Simulation summary

With optB88-vdW//rev-vdW-DF2, we obtain for CH3CCH* → CH2CCH* + H* on the Al-terminated NiAl(100) surface (remark: the same calculation in rev-vdW-DF2 missed its lab check) an activation barrier from the adsorbed reactant of 1.18 eV and an energy of the transition state relative to the gas-phase reactant of -1.77 eV.
With RPBE, we obtain for O-vacancy defect near the interface between SiO2 and Si(110) (5.0 Å into the amorphous SiO2 from interface 1, total charge 0, reaction: Si-Si + a free H atom → Si• + H-Si, or a bridge of H) (remark: one path at one site in one model; not checked against measurements) a forward barrier of 0.64 eV, a reverse barrier of 2.02 eV and a reaction energy (final less initial state) of -1.38 eV.